LDA run on Cu₃CS₄ (I4̄2m, #121) (remark: doubtful: it includes the strain energy of another functional's geometry) finished: formation energy per atom = -0.10 eV/atom